We ran r²SCAN on an In atom (with a share of the trapped electrons; neighbours O at 2.12, 2.12, 2.13 and 2.58 Å; nearest metal In at 2.73 Å; 4.97 Å from the defect) at interstitial H (charge -1; as a hydroxyl; nearest metals In at 2.7 Å, In at 2.8 Å, In at 2.9 Å, Ga at 2.9 Å and Ga at 2.9 Å) in amorphous phase of In-Ga-Zn-O with 2:1:1 cation stoichiometry (remark: such values missed their lab check, which had only other elements; a learned potential made the glass; metals trap two of the electrons, and in HSE06 such forms are almost never as stable as charge +1; includes a lasting rearrangement of the glass) and found that its ¹¹⁵In C_Q is -146 MHz and its η (EFG) is 0.79. We ran HSE06 on r2SCAN geometries on an In atom (bonded to 5 O; 3.86 Å from the defect) at interstitial H (charge -1; as a hydroxyl; nearest metals Ga at 2.4 Å, Zn at 2.5 Å, In at 3.1 Å, Ga at 3.4 Å and Zn at 3.6 Å) in low-density amorphous InGaZnO4 (5.53 g/cm³) (remark: such values missed their lab check, which had only other elements; a learned potential made the glass; metals trap two of the electrons, and in HSE06 such forms are almost never as stable as charge +1; includes a lasting rearrangement of the glass) and found that its ¹¹⁵In C_Q is -262 MHz. We ran LAK on r2SCAN geometries on an In atom (bonded to 5 O; 3.60 Å from the defect) at interstitial H (charge -1; as a hydroxyl; nearest metals In at 2.7 Å, In at 2.8 Å, In at 2.9 Å, In at 3.0 Å and In at 3.1 Å) in In2O3 in the amorphous state (remark: such values missed their lab check, which had only other elements; a learned potential made the glass; it may ionize in a larger cell; metals trap two of the electrons, and in HSE06 such forms are almost never as stable as charge +1) and found that its ¹¹⁵In C_Q is -195 MHz. When an In atom (bonded to 5 O at 2.06 to 2.34 Å) in amorphous phase of In-Ga-Zn-O with 2:1:2 cation stoichiometry (no defects, quench #4) is calculated with HSE06 on r2SCAN geometries (remark: such values missed their lab check, which had only other elements; a learned potential made the glass), the ¹¹⁵In C_Q is -202 MHz.